According to HSE06 hybrid DFT, substitutional Sn complexed with substitutional Be in carbon in Fd-3m, cubic (charge -1, spin 1/2, about C3v symmetry, nucleus: C with 3 C at 1.50 to 1.51 Å and 1 Sn at 1.93 Å, 3.3 Å from the atom with the most spin, mean of 3 alike) has an A_iso(¹³C) of 14.2 MHz, a dipolar part of the ¹³C hyperfine interaction, (A∥ − A_iso)/2 of 2.72 MHz, an atomic spin population (Voronoi partitioning) of 0.024 electrons, a s-orbital spin population in the atom's PAW sphere of 0.002 electrons and an atomic p spin population ρ_p (PAW sphere) of 0.012 electrons.